Calculated properties

Ba3Ga2N4 (space group Pnna) was studied in HSE06, where its calculated minimum direct energy gap equals 2.77 eV, its calculated band gap including spin-orbit coupling equals 2.65 eV, its calculated density equals 6.19 g/cm³ and its signed distance to the hull of all other phases (positive above) equals -21 meV atom⁻¹. As measured, it has a density of 6.148 g/cm³ (orthorhombic, calculated from X-ray cell). Within r2SCAN+rVV10, MoTa₇ (space group Cmmm, #65) is found to have a calculated band gap of 0.00 eV. Within r2SCAN, Ni₉O₁₀ (space group P1̄, #2) is found to have a shear modulus of 94 GPa and a modulus of elasticity of 243 GPa. Ruddlesden–Popper Ti₃Sr₄O₁₀ was studied in DD-r2SCANH with spin-orbit coupling, where its lowest direct band-to-band transition energy minus band gap in DD-r2SCANH equals 0.32 eV.